Simulation summary

DFT (r2SCAN) gives Tl2SnS3 [P2_1/m] (element: Sn) a range of ¹¹⁹Sn Mössbauer isomer shifts across sites of 0.00 mm/s and a ¹¹⁹Sn quadrupole splitting of 0.34 mm/s.
DFT (r2SCAN) predicts that AgInSn2S6 [C2/m] (element: Sn) has a range of ¹¹⁹Sn Mössbauer isomer shifts across sites of 0.00 mm/s and a ¹¹⁹Sn quadrupole splitting of 0.18 mm/s.